Task: estimate the r2SCAN result for GaSb (F-43m) with Be on 3.12% of the Ga sites (5.5×10²⁰ cm⁻³) (periodic array of neutral dopants, at the undoped r2SCAN+rVV10 lattice, no spin-orbit coupling) (remark: not checked against measurements).
Answer: ratio of doped to pristine band group velocity at the Fermi level, with supercell folding corrected for 0.99, retained spectral weight (unfolded band, Fermi surface) 99 %, contribution of beryllium orbitals to the band on the Fermi surface (FS) 0.6 % and contribution of the replaced host atom to the band at the Fermi surface before doping 0.7 %

Task: estimate the HSE06 on r²SCAN geometries result for BAs (F-43m) with O on 3.12% of the As sites (1.1×10²¹ cm⁻³) (periodic array of neutral dopants, at the undoped r2SCAN lattice, site symmetry mm2, no spin-orbit coupling) (remark: not checked against measurements; another form is close in energy, and other methods may prefer it).
Answer: folding-corrected conduction band slope dE/dk relative to the undoped band's, at the energy one electron per dopant would fill up to 0.93, spectral weight of the unfolded conduction band at the hypothetical E$_F$ for n = N$_{dopant}$ 76 %, O-projected weight of the conduction band at the E$_F$ expected for one electron per dopant 0.9 % and site-projected conduction-band weight (replaced atom, before doping, at the level reached with one electron per dopant) 1.7 %

Q: What does HSE06 on r²SCAN geometries give for MgZnO$_2$, Pmc2₁ phase, with 12.5% of Mg replaced by In (2.6 × 10^21 cm^-3) (ordered alloy, periodic dopants in charge state q = 0, undoped lattice parameters from r2SCAN, w/o SOC) (remark: not checked against measurements; the mass is rough, as the band is strongly mixed)?
A: The ratio of doped to pristine band group velocity at the Fermi level, with supercell folding corrected for is 0.95.

Task: estimate the r2SCAN result for InAlP2 (P-4m2) with Zn on 6.25% of the Al sites (6.8×10²⁰ cm⁻³) (ordered alloy, periodic array of neutral dopants, at the undoped r2SCAN lattice, no spin-orbit coupling) (remark: not checked against measurements).
Answer: ratio of doped to pristine band group velocity at the Fermi level, with supercell folding corrected for 0.97, retained spectral weight (unfolded band, Fermi surface) 88 %, contribution of zinc orbitals to the band on the Fermi surface (FS) 2.6 % and contribution of the replaced host atom to the band at the Fermi surface before doping 0.3 %

Task: estimate the r2SCAN result for Si_Zn-doped Zn$_2$SnO$_4$ (P$_{4122}$) at 3.12% Zn-site occupancy, 7.7×10²⁰ cm⁻³ (periodic supercell, dopant charge state q = 0, site next to 4 O, undoped r2SCAN cell parameters, site point group 2, SOC not included) (remark: not checked against measurements; another form is close in energy, and other methods may prefer it).
Answer: ratio of doped to pristine band group velocity at the Fermi level, with supercell folding corrected for 0.99, retained spectral weight (unfolded band, Fermi surface) 95 %, contribution of silicon orbitals to the band on the Fermi surface (FS) 0.6 % and contribution of the replaced host atom to the band at the Fermi surface before doping 1.0 %

Q: What does HSE06 on r²SCAN geometries give for the F-43m phase of InP with Sc-for-In substitution at 6.25% of the In positions (doping level 1.2×10²¹ cm⁻³) (neutral dopants in a periodic supercell, lattice constants fixed at the undoped r2SCAN+rVV10 values, without SOC) (remark: not checked against measurements)?
A: The folding-corrected conduction band slope dE/dk relative to the undoped band's, at the energy one electron per dopant would fill up to is 0.83, the spectral weight of the unfolded conduction band at the hypothetical E$_F$ for n = N$_{dopant}$ is 59 %, the Sc-projected weight of the conduction band at the E$_F$ expected for one electron per dopant is 15 % and the site-projected conduction-band weight (replaced atom, before doping, at the level reached with one electron per dopant) is 3.5 %.

Task: estimate the r2SCAN result for Si3Ge (P-4m2) with In on 0.521% of the Si sites (1.9×10²⁰ cm⁻³) (ordered alloy, periodic array of neutral dopants, site beside 2 Si and 2 Ge, at the undoped r2SCAN lattice, site symmetry mm2, no spin-orbit coupling) (remark: not checked against measurements; another form is close in energy, and other methods may prefer it; the mass is rough, as the band is strongly mixed).
Answer: ratio of doped to pristine band group velocity at the Fermi level, with supercell folding corrected for 0.93

Q: What does TASK on r²SCAN geometries give for AlP (F-43m) at a substitutional Cd doping level of 7.6×10²⁰ cm⁻³ (Al-site dopant fraction x = 3.12%) (neutral dopants in a periodic supercell, undoped r2SCAN lattice parameters, without SOC) (remark: not checked against measurements; the mass is rough, as the band is strongly mixed)?
A: The ratio of doped to pristine band group velocity at the Fermi level, with supercell folding corrected for is 0.93.